According to PBEsol (partly with r²SCAN force constants) + T-matrix and Boltzmann transport, an Al dopant on a Sn site (Al_Sn) in cassiterite (stannic oxide) (uncharged, 1 unpaired spin per defect, 1×10^20 defects per cm³, mean over directions) (remark: the same calculation in r2SCAN missed its lab check; leaves out scattering by the defect's spin or reorientation; sensitive to a small gap between the defect's levels) has a reduction in lattice thermal conductivity at 300 K of 30 % and a 300 K thermal resistivity rise due to defects of 11 m K/kW. According to HSE06 (partly with r²SCAN force constants) + T-matrix and Boltzmann transport, interstitial N (N_i) in indium(III) phosphide (charge-neutral paramagnetic centers with 1 unpaired electron, N_def = 1×10^20 cm^-3) (remark: the same calculation in r2SCAN missed its lab check; leaves out scattering by the defect's spin or reorientation; from a small supercell, whose images affect the defect strongly; rough, as an atom is too loosely held to be harmonic) has a reduction in lattice thermal conductivity at 300 K of 62 % and a 300 K thermal resistivity rise due to defects of 23 m K/kW. According to PBEsol (partly with r²SCAN force constants) + T-matrix and Boltzmann transport, interstitial Fe (Fe_i) in gallium(III) nitride (charge state +3, 5 unpaired electrons, free-carrier scattering neglected, defect concentration 1 × 10²⁰ cm⁻³, directionally averaged) (remark: the same calculation in r2SCAN missed its lab check on dopants that give free carriers; the defect's scattering is probably a little low; leaves out scattering by the defect's spin or reorientation) has a reduction in lattice thermal conductivity at 300 K of 58 % and a 300 K thermal resistivity rise due to defects of 6.1 m K/kW. At the HSE06 (partly with r²SCAN force constants) + T-matrix and Boltzmann transport level, a P dopant on a Te site (P_Te) in zinc telluride (q = -1, defect density 1×10²⁰ cm⁻³, without phonon-carrier scattering) (remark: the same calculation in r2SCAN missed its lab check on dopants that give free carriers; the defect's scattering is probably a little low) shows a reduction in lattice thermal conductivity at 300 K of 21 % and a 300 K thermal resistivity rise due to defects of 15 m K/kW. According to r²SCAN + T-matrix and Boltzmann transport, a Mo dopant on a B site (Mo_B) in zinc-blende boron phosphide (charge-neutral paramagnetic centers with 1 unpaired electron, N_def = 1×10^20 cm^-3) (remark: this method missed its lab check; leaves out scattering by the defect's spin or reorientation; rough, as its electronic state depends on the k-points) has a reduction in lattice thermal conductivity at 300 K of 73 % and a 300 K thermal resistivity rise due to defects of 5.6 m K/kW. At the r²SCAN + T-matrix and Boltzmann transport level, a Mg dopant on a Si site (Mg_Si) in zinc-blende Ge0.5Si0.5 (ordered structure, neutral charge state, 2 unpaired electrons, defect concentration 1×10²⁰ cm⁻³) (remark: this method missed its lab check; leaves out scattering by the defect's spin or reorientation; the change in the bonds probably reaches beyond the atoms calculated; rough, as its electronic state depends on the k-points; the real, disordered material conducts heat much less well; sensitive to a small gap between the defect's levels) shows a reduction in lattice thermal conductivity at 300 K of 67 % and a 300 K thermal resistivity rise due to defects of 16 m K/kW. According to HSE06 (partly with r²SCAN force constants) + T-matrix and Boltzmann transport, a S dopant on a C site (S_C) in 3C-silicon carbide (1 × 10²⁰ cm⁻³ defects in the +1 charge state, 1 unpaired electron each, excluding scattering by free carriers) (remark: the same calculation in r2SCAN missed its lab check on dopants that give free carriers; the defect's scattering is probably a little low; leaves out scattering by the defect's spin or reorientation; may not be converged in the phonon mesh) has a reduction in lattice thermal conductivity at 300 K of 42 % and a 300 K thermal resistivity rise due to defects of 1.3 m K/kW. At the HSE06 (partly with r²SCAN force constants) + T-matrix and Boltzmann transport level, interstitial Zn (Zn_i) in indium(III) arsenide (q = +2, defect density 1×10²⁰ cm⁻³, without phonon-carrier scattering) (remark: the same calculation in r2SCAN missed its lab check on dopants that give free carriers; the defect's scattering is probably a little low) shows a reduction in lattice thermal conductivity at 300 K of 40 % and a 300 K thermal resistivity rise due to defects of 24 m K/kW. At the PBEsol (partly with r²SCAN force constants) + T-matrix and Boltzmann transport level, interstitial N (N_i) in α-aluminum oxide (space group R-3c) (q = +3, defect density 1×10²⁰ cm⁻³, without phonon-carrier scattering, orientational average) (remark: the same calculation in r2SCAN missed its lab check on dopants that give free carriers; the defect's scattering is probably a little low) shows a reduction in lattice thermal conductivity at 300 K of 27 % and a 300 K thermal resistivity rise due to defects of 10 m K/kW. According to HSE06 (partly with r²SCAN force constants) + T-matrix and Boltzmann transport, Sr on Si's site in β-Si3N4 (space group P63/m) (charge -2, Sr relaxed off the site, like an interstitial beside a vacancy, no free-carrier scattering, 1e20 defects/cm³, averaged over directions) (remark: the same calculation in r2SCAN missed its lab check on dopants that give free carriers; the defect's scattering is probably a little low; this method makes the pure crystal's conductivity far too high; a defect's relative effect may be much too large) has a reduction in lattice thermal conductivity at 300 K of 70 %. According to r²SCAN + T-matrix and Boltzmann transport, an Ag dopant on a Zn site (Ag_Zn) in zinc(II) oxide (q = -1, defect density 1×10²⁰ cm⁻³, without phonon-carrier scattering, orientational average) (remark: this method missed its lab check on dopants that give free carriers; the defect's scattering is probably a little low; rough, as an atom is too loosely held to be harmonic) has a reduction in lattice thermal conductivity at 300 K of 44 % and a 300 K thermal resistivity rise due to defects of 17 m K/kW. According to r²SCAN + T-matrix and Boltzmann transport, Au on In's site in ZnInGaO4 (space group R3m) (ordered model, neutral, 1e20 defects/cm³, averaged over directions) (remark: this method missed its lab check; the real, disordered material conducts heat much less well; probably a little high, from the phonon mesh) has a reduction in lattice thermal conductivity at 300 K of 15 % and a 300 K thermal resistivity rise due to defects of 7.4 m K/kW.